{"compound": "(1 1 0) half-Heusler BiCuMg surface", "space_group": "F-43m", "system": "d_slab = 11.2 Å", "method": "optB88-vdW", "work function Φ [eV]": 4.26}
{"compound": "Ta₂MoWO₁₁ (tantalum molybdenum tungsten oxide)", "space_group": "R3m", "method": "PBE+D3(BJ)", "VRH shear modulus G [GPa]": 27.33, "E_VRH [GPa]": 69.46, "max. Γ phonon freq. (computed cell) [cm^-1]": 1038, "ΔE_mix vs. R-3m Ta₂Mo₂O₁₁ and R-3m Ta₂W₂O₁₁ [meV per atom]": 0.201, "Hill-averaged Poisson ratio": 0.271}
{"compound": "MgZnO₂ (magnesium zinc oxide)", "space_group": "R-3m", "system": "(11-20) slab, d_slab = 7.5 Å", "method": "PBE0@PBE", "conduction band minimum below the vacuum level [eV]": 3.15}
{"compound": "ZnSnP₂ (zinc tin phosphide)", "space_group": "P-4m2", "system": "neutral P on the Zn site (P_Zn), 32-atom cell, chemical potentials of the pure elements", "method": "PBE", "energy of formation [eV]": 3.03}
{"compound": "MoSi₃C₄", "space_group": "P-43m", "method": "PBEsol", "remark": "not the ground state; doubtful", "D(E) averaged from about 0.4 eV below to about 0.4 eV above EF [states/eV per atom]": 0.452, "maximum atom-resolved spin moment [μB]": 0.463}
{"compound": "(10-10) AlNb₂C MAX phase surface", "system": "d_slab = 13.5 Å", "method": "PBE", "work function Φ [eV]": 3.99}
{"compound": "WMoS₄ (tungsten molybdenum sulfide)", "space_group": "Cm", "system": "2D sheet, 1 layer thick", "method": "LDA", "average electron effective mass [m₀]": 0.42}
{"compound": "NiMoP₂ (nickel molybdenum phosphide)", "space_group": "P6₃/mmc", "system": "(11-20) slab, d_slab = 8.3 Å", "method": "r2SCAN", "work function Φ [eV]": 4.72}
{"compound": "NbSSe", "space_group": "P6₃mc", "system": "2D sheet, number of layers: 4", "method": "PBE+D3(BJ)", "D(E) averaged from about 0.2 eV below to about 0.2 eV above EF [states/eV per atom]": 0.901}
{"compound": "hexagonal graphite (C)", "system": "2D sheet, number of layers: 4", "method": "optB88-vdW", "cleavage energy Ecl [J/m²]": 0.48}
{"compound": "Rb2AgSb", "space_group": "Cmcm", "method": "HSE06", "theoretical largest energy gap near the Fermi level [eV]": 1.841, "theoretical gap between the highest occupied and lowest unoccupied levels [eV]": 1.841}
{"compound": "intermetallic AgAu₁₁In₂Sn₂", "space_group": "I4/mmm", "method": "r2SCAN+D3(BJ)", "theoretical band gap [eV]": 0.00}